[PBE0] Ga₃Al₃NP₃As₂ (Pm, no. 6) (remark: doubtful: it includes the strain energy of another functional's geometry): enthalpy of mixing ΔH_mix from the Pm end members Ga₆NP₃As₂ and Al₆NP₃As₂ = 12.49 meV atom⁻¹
[WC] Al2Ga4NP3As2 (Pm) (remark: doubtful: it includes the strain energy of another functional's geometry): enthalpy of mixing ΔH_mix from the Pm end members Ga₆NP₃As₂ and Al₆NP₃As₂ = 4.273 meV atom⁻¹